* Fe₂Ir₄GaAl intermetallic (P4/mmm, No. 123): r2SCAN-L theoretical energy band gap 0.00 eV
* C₁₈H₁₆N₂O₄ (P1̄, No. 2), -3% isotropic strain within the (100) plane: rev-vdW-DF2 theoretical energy band gap 2.61 eV
* scandium cobalt carbide (ScCoC) (P4₂/mmc, No. 131), treated as non-magnetic: r2SCAN-L theoretical energy band gap 0.00 eV
* MgLaScO4 (Aem2): r2SCAN theoretical energy band gap 3.96 eV
* Pb2SeS3 (Fmm2): revPBE0 theoretical energy band gap 1.05 eV
* Na2Rb2TeSe (Imma): r2SCANh theoretical energy band gap 2.80 eV
* Ti₄GaC₃ MAX phase, +1% isotropic strain within the (0001) plane: r2SCAN theoretical energy band gap 0.00 eV
* tantalum niobium oxide (TaNbO₅) (Pmc2₁, No. 26): HSE06 theoretical energy band gap 3.99 eV
* bismuth tungsten oxide (Bi₂WO₆) (Aea2, No. 41), +2% isotropic strain within the (100) plane: AM05 theoretical energy band gap 2.57 eV
* ThCuPO (P4/nmm, No. 129): r2SCAN theoretical energy band gap 0.00 eV
* Ge₃Si₂C (P3m1, No. 156), +3% strain along [0001], no Poisson relaxation: HSE06 theoretical energy band gap 0.00 eV
* Hg2ZnTe3 (Immm), on the lattice of Cd2ZnTe3: OFR2 theoretical energy band gap 0.00 eV
* Ca3BiClBr2 (P4/mmm): LDA theoretical energy band gap 1.50 eV
* Ta₂PtSiGe (I4/m, No. 87): HSE06 theoretical energy band gap 0.00 eV
* SeOI₂ (Pmmn, No. 59): LDA theoretical energy band gap 1.13 eV
* ReCo3 (P63/mmc): r2SCAN theoretical energy band gap 0.00 eV
* niobium tungsten nickel germanide (NbW₃Ni₄Ge₄) (Pm, No. 6), -0.75% isotropic strain within the (001) plane: HSE06 theoretical energy band gap 0.00 eV
* Nb3Ru (Pm-3n), +1% uniaxial strain along [111]: HSE06 theoretical energy band gap 0.00 eV
* Hf2Zr2Se7Te (Cm), at 3 GPa: HSE06+D3(BJ) theoretical energy band gap 0.00 eV
* C₂H₆Cl₂SO (P2₁, No. 4), pressure: 6 GPa: DD-r2SCANH theoretical energy band gap 4.64 eV
* Co4CuAl5 (R-3m), +2% biaxial strain in the (0001) plane: v2-sregTM theoretical energy band gap 0.00 eV
* Al₄Se₄TeS (Pmm2, No. 25), +3% isotropic strain within the (100) plane: HSE06 theoretical energy band gap 3.03 eV
* C₅H₅Br₅ (P2₁/c, No. 14): v2-sregTM theoretical energy band gap 3.74 eV
* Ba3FeSn2O9 (P-3m1), at 10 GPa: MS2 theoretical energy band gap 0.00 eV
* CS₂ (Pa3̄, No. 205), +1.6% isotropic strain within the (001) plane: SOGGA11-X theoretical energy band gap 6.06 eV
* C17H15NS4 (P1): DSH theoretical energy band gap 2.55 eV
* Al₂In₂SbTe₃ (Imm2, No. 44): HSE06 theoretical energy band gap 0.00 eV
* Hf₂MnIr₂NiAl₂ (P4̄m2, No. 115): PBEsol+SOC theoretical energy band gap 0.00 eV
* tungsten niobium sulfide (WNb₂S₆) (P6̄m2, No. 187), pressure: 2 GPa: PBEsol+DMFT theoretical energy band gap 0.00 eV
* barium zirconium titanium oxide (Ba₃ZrTi₂O₉) (Amm2, No. 38), -0.5% isotropic strain within the (001) plane: Hartree-Fock theoretical energy band gap 12.43 eV
* FeIr₄Zn₂Sn intermetallic (P4/mmm, No. 123): LDA theoretical energy band gap 0.00 eV
* InGa₃Te₂Se₂ (Cm, No. 8), [010] axis strained uniaxially by -3%: HSE06+D3 theoretical energy band gap 1.11 eV